r²SCAN gives Fe_Ru in RuTaP (space group Pnma, #62) (1/8 substitution) a lattice constant a of 6.275 Å, a lattice constant b of 3.695 Å, a lattice constant c of 7.132 Å, a mean distance from the doped site to its 4 nearest neighbours of 2.302 Å and a change in volume per atom of -1.249 %.